LDA gives MoZrN$_{2}$ (space group #164) (remark: doubtful) a DOS within ~0.2 eV of E$_{F}$ of 0.320 states/eV per atom. LDA gives MoTiC (space group #156) a DOS within ~0.2 eV of E$_{F}$ of 0.675 states/eV per atom and a mean magnitude of the group velocity on the Fermi surface of 2.031 10⁵ m/s. PBE predicts that LaFe2P2 (space group I4/mmm) has a DOS within ~0.2 eV of E$_{F}$ of 0.750 states/eV per atom. PBEsol predicts that FeSrCO$_{2}$ (space group #123) (uniaxially strained by +0.75% along [001]) has a DOS within ~0.2 eV of E$_{F}$ of 0.361 states/eV per atom, a spin polarisation near the Fermi level of -5.39 % and a maximum site-projected spin moment of 2.109 μ_B. PBE predicts that tantalum disilicide (TaSi$_{2}$) (space group #139) (keeping the WSi$_{2}$ lattice) has a DOS within ~0.2 eV of E$_{F}$ of 0.267 states/eV per atom and a mean magnitude of the group velocity on the Fermi surface of 7.857 10⁵ m/s. r2SCAN predicts that Ag$_{3}$In$_{3}$N$_{2}$Bi$_{2}$ (space group #99) has a DOS within ~0.2 eV of E$_{F}$ of 0.362 states/eV per atom. r2SCAN gives RbSe4I (space group F-43m) a DOS within ~0.2 eV of E$_{F}$ of 1.648 states/eV per atom. optB88-vdW gives NiMnAs$_{2}$ (space group #164) (remark: not the ground state) a DOS within ~0.2 eV of E$_{F}$ of 0.601 states/eV per atom, a mean magnitude of the group velocity on the Fermi surface of 4.649 10⁵ m/s, a spin polarisation near the Fermi level of -22.47 % and a maximum site-projected spin moment of 2.519 μ_B. revPBE predicts that B1 indium(III) nitride (remark: doubtful) has a DOS within ~0.2 eV of E$_{F}$ of 0.017 states/eV per atom. BLYP gives copper (Cu) (space group #225) a DOS within ~0.2 eV of E$_{F}$ of 0.294 states/eV per atom and a mean magnitude of the group velocity on the Fermi surface of 11.44 10⁵ m/s. PBEsol gives HfVN2 (space group P-6m2) (-1.2% biaxial strain in the (0001) plane) a DOS within ~0.2 eV of E$_{F}$ of 0.384 states/eV per atom, a mean magnitude of the group velocity on the Fermi surface of 3.460 10⁵ m/s, a strain energy E$_{s}$ of 5.624 meV/atom and a ⟨σ$_{∥}$⟩ (tension positive) of -7.784 GPa. PBE gives NiVF (space group #160) (under biaxial strain of -2.25% in the (0001) plane, other dimensions fixed) a DOS within ~0.2 eV of E$_{F}$ of 0.914 states/eV per atom, a mean magnitude of the group velocity on the Fermi surface of 2.773 10⁵ m/s, a strain energy E$_{s}$ of 12.86 meV/atom and a ⟨σ$_{∥}$⟩ (tension positive) of -8.086 GPa. PBE+D3(BJ) gives AlIn$_{2}$P$_{2}$Sb (space group #156) (remark: doubtful) a DOS within ~0.2 eV of E$_{F}$ of 0.054 states/eV per atom. PBEsol gives TaHfN (space group P31m) (on the lattice of TaNbN) a DOS within ~0.2 eV of E$_{F}$ of 0.394 states/eV per atom. PBEsol gives CrB-type calcium monosilicide (space group #63) a DOS within ~0.2 eV of E$_{F}$ of 0.464 states/eV per atom and a mean magnitude of the group velocity on the Fermi surface of 3.730 10⁵ m/s. revPBE+D3(BJ) predicts that PbInTe$_{2}$ (space group #123) has a DOS within ~0.2 eV of E$_{F}$ of 0.401 states/eV per atom and a mean magnitude of the group velocity on the Fermi surface of 5.701 10⁵ m/s. PBEsol predicts that calcium metaplumbate (CaPbO$_{3}$) (space group #221) (remark: doubtful) has a DOS within ~0.2 eV of E$_{F}$ of 0.077 states/eV per atom. r2SCAN+rVV10 predicts that MoW$_{5}$NbTa (space group #160) (remark: doubtful) has a DOS within ~0.2 eV of E$_{F}$ of 0.360 states/eV per atom. r2SCAN predicts that Cd7Ge (space group P4/mmm) has a DOS within ~0.2 eV of E$_{F}$ of 0.381 states/eV per atom. PBE predicts that B2 rhodium aluminide (space group #221) has a DOS within ~0.2 eV of E$_{F}$ of 0.285 states/eV per atom and a mean magnitude of the group velocity on the Fermi surface of 5.501 10⁵ m/s. LDA gives BiCuSe$_{2}$ (space group #160) a DOS within ~0.2 eV of E$_{F}$ of 0.419 states/eV per atom and a mean magnitude of the group velocity on the Fermi surface of 4.677 10⁵ m/s. LDA predicts that BiPdAuIn (space group #216) (keeping the InAuPdSn lattice) has a DOS within ~0.2 eV of E$_{F}$ of 0.735 states/eV per atom and a mean magnitude of the group velocity on the Fermi surface of 5.500 10⁵ m/s. PBE predicts that Bi$_{2}$Na (space group #227) (remark: doubtful) has a DOS within ~0.2 eV of E$_{F}$ of 0.636 states/eV per atom. LDA (VWN) predicts that TaGeSi (space group I4mm) has a DOS within ~0.2 eV of E$_{F}$ of 0.280 states/eV per atom. PBE predicts that Co$_{2}$RhRu (space group #12) (biaxial ε$_{∥}$ = +1%, (100) plane) has a DOS within ~0.2 eV of E$_{F}$ of 1.557 states/eV per atom, a mean magnitude of the group velocity on the Fermi surface of 2.908 10⁵ m/s, a spin polarisation near the Fermi level of -14.92 %, a maximum site-projected spin moment of 1.431 μ_B, a strain energy E$_{s}$ of 3.690 meV/atom and a ⟨σ$_{∥}$⟩ (tension positive) of 4.829 GPa. PBE+D3(BJ) gives NbS2 (space group P-3m1) a DOS within ~0.2 eV of E$_{F}$ of 0.544 states/eV per atom and a mean magnitude of the group velocity on the Fermi surface of 4.822 10⁵ m/s. r2SCAN predicts that MnZrSi$_{2}$ (space group #31) has a DOS within ~0.2 eV of E$_{F}$ of 0.556 states/eV per atom, a spin polarisation near the Fermi level of -36.81 % and a maximum site-projected spin moment of 2.546 μ_B. SCAN predicts that dicobalt silicide (Co$_{2}$Si) (space group #194) (at 6 gigapascals) has a DOS within ~0.2 eV of E$_{F}$ of 0.682 states/eV per atom. PBEsol predicts that Hf2Nb2CN3 (space group I4/mmm) (at 10 GPa) has a DOS within ~0.2 eV of E$_{F}$ of 0.349 states/eV per atom. rSCAN predicts that TaTiSi$_{2}$ (space group #25) has a DOS within ~0.2 eV of E$_{F}$ of 0.500 states/eV per atom and a mean magnitude of the group velocity on the Fermi surface of 5.366 10⁵ m/s. PBE predicts that a sheet of MnGaAlSe4 has a DOS within ~0.2 eV of E$_{F}$ of 0.253 states/eV per atom, a spin polarisation near the Fermi level of 23.44 % and a maximum site-projected spin moment of 4.041 μ_B. PBEsol gives SnSi$_{4}$C (space group #156) (under biaxial strain of +1.6% in the (0001) plane, other dimensions fixed) a DOS within ~0.2 eV of E$_{F}$ of 0.237 states/eV per atom, a strain energy E$_{s}$ of 3.983 meV/atom and a ⟨σ$_{∥}$⟩ (tension positive) of 2.280 GPa.